Calculated properties

At the rev-vdW-DF2 level, C5H5 adsorbed on Mo(110) (surface cell area 1.12 nm²) (remark: not checked against measurements; at best metastable in rev-vdW-DF2; a forced packing, past saturation) shows a mean formation energy per adsorbate (4.5 per nm², against CH4(g) and H2(g)) of 4.63 eV.
At the RPBE//rev-vdW-DF2 level, C5H5 adsorbed on Ru(10-11) (surface cell area 1.59 nm²) (remark: not checked against measurements; a forced packing, past saturation) shows a mean formation energy per adsorbate (4.4 per nm², against CH4(g) and H2(g)) of 6.64 eV.
According to optB88-vdW//rev-vdW-DF2, an overlayer of N atoms on C49-TiSi2(021) (Si termination, a < c < b) (surface cell area 1.36 nm²) (remark: not checked against measurements; the surface itself rearranges; lies above a mixture of thinner and denser layers in rev-vdW-DF2) has a mean formation energy per adsorbate (7.4 per nm², against N2(g)) of -1.10 eV and a mean formation energy per adsorbate (11.1 per nm², against N2(g)) of -1.02 eV.
At the optB88-vdW//rev-vdW-DF2 level, OH/Cu(111) (surface cell area 0.9 nm²) shows a mean formation energy per adsorbate (1.1 per nm², against H2O(g) and H2(g)) of -0.14 eV, a mean formation energy per adsorbate (4.4 per nm², against H2O(g) and H2(g)) of -0.07 eV, a mean formation energy per adsorbate (6.7 per nm², against H2O(g) and H2(g)) of -0.06 eV, a mean formation energy per adsorbate (8.9 per nm², against H2O(g) and H2(g)) of -0.05 eV, a mean formation energy per adsorbate (13.3 per nm², against H2O(g) and H2(g)) of 0.22 eV and a mean formation energy per adsorbate (14.4 per nm², against H2O(g) and H2(g)) of 0.34 eV.
At the optB88-vdW//rev-vdW-DF2 level, an adlayer of SiF on Ir(111) (1.03 nm² cell) (remark: at best metastable in rev-vdW-DF2; lies above a mixture of thinner and denser layers in rev-vdW-DF2) shows a mean formation energy per adsorbate (13.6 per nm², against HF(g), SiH4(g) and H2(g)) of -1.88 eV.
According to optB88-vdW//rev-vdW-DF2, an amidinate adlayer of MeC(NMe)2 on NiSi(111) terminated by both Ni and Si (1.54 nm² cell, Me-amd: N,N'-dimethylacetamidinate) (remark: not checked against measurements) has a mean formation energy per adsorbate (0.6 per nm², against CH4(g), NH3(g) and H2(g)) of 2.22 eV, a mean formation energy per adsorbate (1.3 per nm², against CH4(g), NH3(g) and H2(g)) of 2.28 eV, a mean formation energy per adsorbate (1.9 per nm², against CH4(g), NH3(g) and H2(g)) of 2.30 eV, a mean formation energy per adsorbate (2.6 per nm², against CH4(g), NH3(g) and H2(g)) of 2.34 eV, a mean formation energy per adsorbate (3.2 per nm², against CH4(g), NH3(g) and H2(g)) of 2.70 eV and a mean formation energy per adsorbate (3.9 per nm², against CH4(g), NH3(g) and H2(g)) of 3.01 eV.
According to optB88-vdW//rev-vdW-DF2, CH3O/Rh(111) (surface cell area 1.01 nm²) (remark: at best metastable in rev-vdW-DF2) has a mean formation energy per adsorbate (11.9 per nm², against CH4(g), H2O(g) and H2(g)) of 1.72 eV.
According to RPBE//rev-vdW-DF2, an adlayer of CN on Si-terminated hexagonal MoSi2(10-11) (1.07 nm² cell) (remark: not checked against measurements; the surface itself rearranges; may be far too high, as forms that rebuild the surface were set aside) has a mean formation energy per adsorbate (14.1 per nm², against CH4(g), NH3(g) and H2(g)) of 3.35 eV.
According to optB88-vdW//rev-vdW-DF2, an adlayer of OH on Si-terminated CoSi2(111) (1.12 nm² cell) (remark: not checked against measurements; the surface itself rearranges) has a mean formation energy per adsorbate (13.5 per nm², against H2O(g) and H2(g)) of -1.16 eV.
According to rev-vdW-DF2, an adlayer of atomic C on N-terminated ε-TaN(10-11) (1.12 nm² cell) (remark: not checked against measurements; the surface itself rearranges) has a mean formation energy per adsorbate (8.9 per nm², against CH4(g) and H2(g)) of 2.80 eV, a mean formation energy per adsorbate (9.8 per nm², against CH4(g) and H2(g)) of 2.84 eV, a mean formation energy per adsorbate (10.7 per nm², against CH4(g) and H2(g)) of 2.90 eV and a mean formation energy per adsorbate (11.6 per nm², against CH4(g) and H2(g)) of 3.06 eV.